First-principles data

With DFT (r2SCAN), we obtain for ZnGa3As4 (space group P-43m) a density of 5.28 g/cm³, a formation energy ΔE_cp relative to the most competing phases of 51 meV/atom, a cohesive energy of 3.03 eV/atom and a DOS at E_F of 0.33 per eV per atom.

Calculations on TmPtOS2Cl (space group P-3m1) with Boltzmann equation in r²SCAN+rVV10 yield a Tr(κ_L)/3 at 300 K from DFT (r2SCAN) and the Boltzmann transport equation of 41.99 W/(m·K), a r2SCAN BTE phonon thermal conductivity κ_ph in the direction of poorest heat conduction at 300 K of 0.62 W/(m·K), an off-diagonal share of the lattice thermal conductivity at 300 K from r2SCAN Boltzmann transport of 0.0 %, a mean fractional phonon linewidth ⟨Γ/ω⟩ at T = 300 K from vdW-corrected r²SCAN of 0.5 % and a lattice thermal conductivity anisotropy κ_max/κ_min at 300 K (dispersion-corrected r2SCAN) of 101.0.

With DFT (r2SCAN), we obtain for HfZr2I2Br4 (space group Cm) a m_h* along the heaviest direction of 18.2 m₀, a splitting between the top two valence bands at the VBM of 0.03 eV, a minimum CB to CB+1 separation ΔE_min around the CBM of 0.09 eV, a minimum VB1–VB2 splitting over states near the VBM of 0.00 eV, a r2SCAN mean effective mass m* of the heavier carrier type of 0.68 m₀ and an electron–hole directional contrast (r2SCAN) of 17.2.

Calculations on CsCuZrS3 (space group Cmcm) with r²SCAN, of the electrons alone, at long wavelengths yield a refractive index of 2.623 and a linear birefringence of 0.793.

With r²SCAN+rVV10, we obtain for SmOAt (space group P4/nmm) a density of 8.05 g/cm³ and a formation energy ΔE_cp relative to the most competing phases of -195 meV/atom.

With PBEsol, at 300 K with vibrations, we obtain for Co2Ni2BeB4 (space group Immm) a vibrationally corrected PBEsol equilibrium volume at 300 K of 8.11 Å³ per atom.

Calculations on Cd3Se2Br2 (space group Pmc21) with r²SCAN+rVV10 yield a volume of 31.1 Å³ per atom.

With r²SCAN+U, we obtain for Li2CdMnF6 (space group R3) (remark: the magnetic order is undecided) a site magnetic moment (max.) of 4.24 μ_B, a saturation magnetization of 0.52 T and an energy change from FM to the most stable non-FM ordering of 0.0 meV per magnetic atom.

With DFT (r2SCAN), we obtain for ErNb4C5 (space group P-1) a modulus of elasticity in shear of 195 GPa and an E-modulus of 472 GPa.

With DFT (r2SCAN), we obtain for CeThN2Te (space group P3m1) a magnetic moment per atom of 0.00 μ_B/atom.

Calculations on Ba3SrB8S16 (space group P422) (temperature: 300) with Boltzmann equation in PET-MAD, on a structure that the potential relaxed and DFT didn't yield an average lattice thermal conductivity at 300 K from the Boltzmann transport equation with a machine-learned potential of 6.79 W/(m·K), a maximum directional lattice thermal conductivity κ_lat at T = 300 K (BTE with MLIP force constants) of 16.68 W/(m·K), a lowest directional lattice thermal conductivity at 300 K from the Boltzmann transport equation with a machine-learning interatomic potential of 1.85 W/(m·K), a ratio of maximum to minimum directional lattice thermal conductivity at 300 K from the Boltzmann transport equation with a machine learning interatomic potential of 9.02, an average isotopically pure lattice thermal conductivity at 300 K (BTE, machine-learning potential) of 7.08 W/(m·K) and a MLIP-predicted mean relative line width of the phonon modes at 300 K from the Peierls-Boltzmann equation of 1.6 %.

Calculations on Pb2MgWO6 (space group Fm-3m) with a calculation of effective masses (r²SCAN on HSE06's structure, without spin-orbit coupling) yield a r²SCAN mean hole effective mass m_h* of 0.53 m₀, an electron DOS mass of 2.64 m₀, a m*_e along the lightest axis of 1.23 m₀, an electron effective mass in the heaviest direction of 1.23 m₀, a splitting between the lowest and next conduction bands at the conduction band minimum of 0.00 eV and a DOS effective mass m_d* for holes of 1.21 m₀.

With DFT (r2SCAN), we obtain for KSnP (space group P3m1) a magnetic moment per atom of 0.00 μ_B/atom.

With DFT (r2SCAN), we obtain for MgTa4H6 (space group R-3m) a density of 11.48 g/cm³, a formation energy ΔE_cp relative to the most competing phases of 202 meV/atom, a cohesive energy of 4.34 eV/atom and a DOS at E_F of 0.28 per eV per atom.

With DFT (PBEsol), we obtain for Sc2NS (space group P6_3/mmc) a resistivity ρ at 300 K of 21.5 micro-ohm cm.

With DFT (r2SCAN), we obtain for Rb2MgSiO4 (space group I-4) a volume of 15.8 Å³ per atom.

With DFT (r2SCAN), we obtain for RePtB (space group P-6m2) a computed E_gap of 0.00 eV.

Calculations on cubic BaF2 (space group Fm-3m) with optB86b-vdW yield a magnetic moment per atom of 0.00 μ_B/atom.

Calculations on HfAu4 (space group I4/m) (element: Au) with PBEsol, harmonic yield a single-axis r.m.s. vibration amplitude of gold at 298 K calculated with the PBEsol functional of 0.079 angstrom.

With DFT (r2SCAN), we obtain for Mn2Rh4SnGe (space group R-3m) a density of 10.19 g/cm³, a formation energy ΔE_cp relative to the most competing phases of 8 meV/atom, a cohesive energy of 5.00 eV/atom and a DOS at E_F of 0.30 per eV per atom.

Calculations on Na2ZnSnS4 (space group I-4) with DFT (r2SCAN) yield a r2SCAN-calculated ε_inf of 4.33.

Calculations on Zr3As2 (space group Pnma) with DFT (r2SCAN) yield a density of 6.96 g/cm³, a formation energy ΔE_cp relative to the most competing phases of -20 meV/atom, a cohesive energy of 5.76 eV/atom and a DOS at E_F of 0.52 per eV per atom.

With r²SCAN+rVV10, we obtain for Cs2Sn2O3 (space group C2/c) a density of 5.21 g/cm³, a formation energy ΔE_cp relative to the most competing phases of 11 meV/atom and a cohesive energy of 4.05 eV/atom. Measurements on Cs2Sn2O3 (orthorhombic, Pnma) find a density of 4.84 g/cm³.

Calculations on HfZr2Cl6 (space group Cm) with r²SCAN+rVV10 yield a density of 5.00 g/cm³, a formation energy ΔE_cp relative to the most competing phases of 4 meV/atom and a cohesive energy of 4.93 eV/atom.

With hybrid DFT (HSE06), we obtain for Rb2AuSb (space group Cmcm) a computed E_gap of 1.67 eV.

With r²SCAN with independent particles and G0W0's gap, we obtain for LaOS (space group C2/m) an ion-clamped dielectric constant within the independent-particle approximation (IPA) of 4.75.

Calculations on ThRhPd2 (space group P4_2/mmc) with DFT (r2SCAN) yield a magnetic moment per atom of 0.00 μ_B/atom.

Calculations on HfSeS (space group F-43m) with DFT (r2SCAN) yield a magnetic moment per atom of 0.00 μ_B/atom.

Calculations on Pb4O3I2 (space group C222) with r²SCAN+rVV10 yield a volume of 25.3 Å³ per atom.

With r²SCAN+rVV10, we obtain for Li11Ge2Si2 (space group C2/m) a volume of 14.8 Å³ per atom.

With DFT (r2SCAN), we obtain for Pb(HCO2)2 (space group P2_12_12) a high-frequency relative permittivity of 3.03, a minimum optical phonon frequency at q = 0 of 36 cm^-1 and a maximum phonon frequency ω_max at Γ (with NAC) of 2991 cm^-1.

With r²SCAN+rVV10, we obtain for Na2MgGeS4 (space group Pc) a static dielectric constant κ of 8.7.